DFT results

Compound, Space group, Method, N_3d(E_F) of Ti in states/(eV·Ti atom), N_4d(E_F) of Ag in states/(eV·Ag atom), N_6s(E_F) of Bi in states/(eV·Bi atom), N_6p(E_F) of Bi in states/(eV·Bi atom)
BiAgTi₆, Amm2, r2SCAN, 0.83, 0.086, 0.007, 0.068